ScPb2SbO6 (space group P4/mmm, No. 123), +1.2% isotropic strain within the (100) plane by r2SCAN meta-GGA → effective mass of electrons 0.31 m_0
K2GeF6 (space group P-3m1, No. 164), under uniaxial strain of +1.5% in the [0001] direction, other dimensions fixed by r2SCAN meta-GGA → effective mass of electrons 0.68 m_0
OsSnO (space group Pmn21, No. 31), ε_biax = +2.4% in the (001) plane, all other strains zero by DFT (PBEsol) (remark: doubtful: the gap is so narrow that the bands may be inverted) → effective mass of electrons 0.68 m_0
Cs2Pb2Cl3Br3 (space group P-4m2, No. 115), under 1 GPa by r2SCAN meta-GGA → effective mass of electrons 0.24 m_0
fergusonite YNbO4 (space group C2/c) by r2SCAN meta-GGA (remark: doubtful) → effective mass of electrons 1.64 m_0
HfSiC2 (space group R3m, No. 160), uniaxial strain ε = +1.5% along [1-100] by DFT (PBE) (remark: doubtful) → effective mass of electrons 0.48 m_0
BaZrO2Cl2 (space group P4mm), at 4 GPa by GLLB-SC → effective mass of electrons 0.79 m_0
B5Al3N8 (space group P3m1, No. 156) by DFT (PBEsol) → effective mass of electrons 0.57 m_0
Zr3Ge3Si6N16 (space group P1, No. 1) by SCAN → effective mass of electrons 0.52 m_0
Al2PAs (space group Cm, No. 8) by PBEsol+D3(BJ) (remark: doubtful) → effective mass of electrons 0.32 m_0
cubic RbZnF3, +2% isotropic strain within the (110) plane by DFT (PBEsol) → effective mass of electrons 0.42 m_0
Si2C3 (space group I-4m2) by LAK → effective mass of electrons 0.38 m_0
hexagonal WO3 (space group P6/mmm, No. 191) by DFT (PBE) → effective mass of electrons 0.26 m_0; vs lab value: WO3 (P21/c): electron mass 0.9 m_e (298 K, approximate value)
SnSiO4 (space group P2, No. 3) by DFT-LDA → effective mass of electrons 0.52 m_0
Cd3HgZn2Se6 (space group Cm, No. 8) by r2SCAN meta-GGA → effective mass of electrons 0.08 m_0
InBN2 (space group P3m1, No. 156) by DFT (PBE) → effective mass of electrons 0.19 m_0
Mg3Al2O6 (space group R3m, No. 160) by DFT (PBEsol) → effective mass of electrons 0.34 m_0
CaPbZrTiO6 (space group Pm, No. 6), +3% isotropic strain within the (010) plane by DFT (PBEsol) (remark: doubtful) → effective mass of electrons 1.13 m_0
Tl2IBr (space group P4/mmm) by DFT (PBEsol) → effective mass of electrons 0.31 m_0
spinel CdCr2Se4 (space group Fd-3m, No. 227) by DFT-LDA (remark: doubtful: the gap is so narrow that the bands may be inverted) → effective mass of electrons 0.12 m_0
In2Ga2AlP5 (space group R3m, No. 160), -3.6% isotropic strain within the (0001) plane by r2SCAN meta-GGA → effective mass of electrons 0.35 m_0
YCl3, atomically thin sheet by DFT (PBE) → effective mass of electrons 2.77 m_0
lithium niobite (LiNbO2), +2% isotropic strain within the (0001) plane by DFT (PBEsol) → effective mass of electrons 1.53 m_0
ScGaAl2N4 (space group Cm, No. 8), uniaxial strain ε = -4.5% along [010] by DFT (PBEsol) → effective mass of electrons 0.30 m_0
Cu2InAlO4 (space group C2/m, No. 12), +1% isotropic strain within the (010) plane by DFT (PBEsol) → effective mass of electrons 0.49 m_0
WMoO6 (space group P4cc, No. 103) by DFT (PBEsol) (remark: doubtful) → effective mass of electrons 0.25 m_0
ScYAl2O6 (space group I-42m, No. 121) by DFT-LDA → effective mass of electrons 1.03 m_0
Li2W2O7 (space group P-1), +2% biaxial strain in the (001) plane, other dimensions held by GLLB-SC (remark: doubtful) → effective mass of electrons 4.16 m_0
Sc2InAlGaN5 (space group Cm, No. 8), -1.5% isotropic strain within the (001) plane by DFT (PBE) → effective mass of electrons 0.55 m_0
BaSnO2 (space group P4mm, No. 99) by SCAN → effective mass of electrons 0.50 m_0
ZrGe3O8 (space group C222, No. 21) by GLLB-SC → effective mass of electrons 0.42 m_0
ScGa3O6 (space group P-3m1, No. 164) by DFT (PBEsol) → effective mass of electrons 0.30 m_0